compound	symmetry	system	theory	hole mobility at 900 K (AMSET) [cm² V⁻¹ s⁻¹]	hole drift mobility along the second-best axis at T = 900 K from AMSET [cm² V⁻¹ s⁻¹]	polar optical phonon (POP) fraction of intrinsic hole scattering at 900 K [%]	inverse hole lifetime due to polar phonons in the impurity-free crystal at 900 K [per ps]	μ$_{p}$ from AMSET at 900 K and 10¹⁹ holes/cm³ [cm² V⁻¹ s⁻¹]	AMSET electrical conductivity at 900 K for a hole concentration of 10¹⁹ cm⁻³ [S/cm]
Li$_{3}$Ti$_{4}$Ir$_{4}$CuSi$_{4}$	P$\bar{4}$3m, cubic	temperature: 900, bands: hse06, carriers: holes, doping: 19	AMSET without the carriers' screening of phonons (r2SCAN's bands fitted to HSE06's, with spin-orbit coupling)	9	9	99	158.4	9	14
Ag$_{2}$MgGeS$_{4}$	I$\bar{4}$2m, tetragonal	temperature: 900, bands: hse06, carriers: holes, doping: 19	AMSET without the carriers' screening of phonons (r2SCAN's bands fitted to HSE06's, with spin-orbit coupling)	2	2	89	346.7	2	3
Pt$_{3}$SeS$_{2}$	P4$_{2}$/mmc, tetragonal	temperature: 900, bands: hse06, carriers: holes, doping: 19	AMSET without the carriers' screening of phonons (r2SCAN's bands fitted to HSE06's, with spin-orbit coupling)	32	39	81	45.3	25	39
Y$_{3}$AgCuAuTe$_{6}$	P3, trigonal	temperature: 900, bands: hse06, carriers: holes, doping: 19	AMSET without the carriers' screening of phonons (r2SCAN's bands fitted to HSE06's, with spin-orbit coupling)	22	22	97	174.0	21	33
Ga3PTe3	Cc	temperature: 900, bands: hse06, carriers: holes, doping: 19	AMSET without the carriers' screening of phonons (r2SCAN's bands fitted to HSE06's, with spin-orbit coupling)	24	10	86	109.6	20	32
ordered Hg$_{0.5}$Zn$_{0.5}$Te	I$\bar{4}$2d, tetragonal	temperature: 900, bands: hse06, carriers: holes, doping: 19	AMSET without the carriers' screening of phonons (r2SCAN's bands fitted to HSE06's, with spin-orbit coupling)	19	18	92	166.7	18	28
ThRhSb	F$\bar{4}$3m, cubic	temperature: 900, bands: hse06, carriers: holes, doping: 19	AMSET without the carriers' screening of phonons (r2SCAN's bands fitted to HSE06's, with spin-orbit coupling)	31	31	94	89.8	29	46
half-Heusler ZrCoBi	-	temperature: 900, bands: hse06, carriers: holes, doping: 19	AMSET without the carriers' screening of phonons (r2SCAN's bands fitted to HSE06's, with spin-orbit coupling)	16	16	90	97.6	15	25
AgCuMgGeTe4	I-4	temperature: 900, bands: hse06, carriers: holes, doping: 19	AMSET without the carriers' screening of phonons (r2SCAN's bands fitted to HSE06's, with spin-orbit coupling)	44	42	86	55.2	35	57
zirconium(II) bromide	P6$_{3}$/mmc, hexagonal	temperature: 900, bands: hse06, carriers: holes, doping: 19	AMSET without the carriers' screening of phonons (r2SCAN's bands fitted to HSE06's, with spin-orbit coupling)	125	187	85	17.1	61	97
CsCu3S2	P-3m1	temperature: 900, bands: hse06, carriers: holes, doping: 19	AMSET without the carriers' screening of phonons (r2SCAN's bands fitted to HSE06's, with spin-orbit coupling)	3	4	98	517.8	3	4